Simulation summary

When the initial uptake of tetrakis(dimethylamido)hafnium after the inhibitor pyridine (100 Pa; a layer with a one-molecule gap in each cell wherever it stays) on clean molybdenum (110) versus OH-terminated amorphous HfO2 (6.7 OH/nm²) (precursor supplied at 10 Pa) is calculated with transition-state theory on r2SCAN+rVV10 (no better than guessing on published processes) (remark: this method missed its lab check on sticking probabilities; first steps on ideal surfaces, not a film's selectivity; one patch of a glass that a learned potential made; this approach missed its lab check on selectivity; uptake on Mo(110) may be too high), the log10 of the Mo(110)/HfO2 uptake rate ratio at 150 °C is -11.9, the log10 of the Mo(110)/HfO2 uptake rate ratio at 250 °C is -11.6 and the log10 of the Mo(110)/HfO2 uptake rate ratio at 350 °C is -11.3.